PBEsol run on RuNiSi₂ (ruthenium nickel silicide) in P2₁, (100)-oriented surface, film 9.1 angstroms in thickness finished: surface energy = 2.81 J/m²
EAM (force field) run on TiTaW2 in Cmm2, (010) surface, 4.5 Å film finished: surface energy = 2.07 J/m²
RPBE run on monoclinic Cr₃Se₄ finished: net magnetic moment = 1.43 μB per atom
vdW-DF run on HfTiNbN₃ (hafnium titanium niobium nitride) in Imm2, (010)-oriented surface, film 6.5 angstroms in thickness finished: density of states within about 0.2 eV of the Fermi level = 0.317 states/eV per atom
PBE+D3(BJ) run on (101̄0)-oriented Cd₃Se₂Te surface in P6₃mc, film 11.4 angstroms in thickness (remark: doubtful: it includes the strain energy of another functional's geometry) finished: surface energy = 0.35 J/m²
PBEsol run on Ti₂SnN₃Br in P4/mmm finished: lattice constant a = 3.057 Å, lattice constant c = 9.690 Å, density = 6.167 g/cm³, mean distance to the nearest neighbour = 2.208 Å, shortest distance between two atoms = 2.162 Å
PET-MAD-S 1.6 (machine-learned potential) run on (311)-oriented Cu surface, film 9.7 angstroms in thickness finished: surface energy = 1.86 J/m² [expt.: Cu (Fm-3m): mean surface energy = 1.65 J/m² (solid-vapour)]
PBE run on ordered AlP₀.₈As₀.₂ in R3m finished: elastic constant C13 = 40.11 GPa, elastic constant C33 = 158.1 GPa, elastic constant C44 = 40.20 GPa, Poisson's ratio (Hill average) = 0.259, Vickers hardness (empirical estimate) = 6.885 GPa, longitudinal speed of sound in a polycrystal = 7.354 km/s
LDA run on (110)-oriented rock salt SrO surface, film 3.6 angstroms in thickness finished: electron affinity = 1.58 eV [expt.: SrO (Fm-3m): electron affinity = 1 eV]
rev-vdW-DF2 run on ordered Sn₀.₂₅Ge₀.₇₅Se₀.₁₂₅S₀.₈₇₅ in Cm finished: density = 4.589 g/cm³, mean distance to the nearest neighbour = 2.495 Å, lattice constant a = 8.602 Å, lattice constant b = 7.592 Å, lattice constant c = 11.62 Å, β of the conventional cell = 111.4 °
PBE run on (110)-oriented ordered Hf₀.₅Ti₀.₅NiSn surface in Pmn2₁, film 11.5 angstroms in thickness finished: electron affinity = 4.06 eV
PBE run on (010)-oriented AgAlSeTe surface in Cc, film 4.4 angstroms in thickness finished: electron affinity = 3.30 eV
rVV10 run on NbWSSe₃ in Pmm2, neutral W vacancy defect (next to 2 S and 4 Se), simulation box of 24 atoms finished: density of states within about 0.4 eV of the Fermi level = 0.520 states/eV per atom
PBEsol run on wurtzite MgTe finished: calculated smallest direct gap = 2.387 eV [expt.: band gap = 3.49 eV (β, wurtzite, direct)]
MACE-MPA-0 (machine-learned potential) run on K2NiF4-type Ba2RuO4 in I4/mmm, (001) surface, 20.4 Å film finished: surface energy = 0.33 J/m²
PBE run on CoNi₄Si₁₀ (cobalt nickel silicide) in Immm finished: lattice constant a = 3.837 Å, lattice constant b = 5.396 Å, lattice constant c = 19.19 Å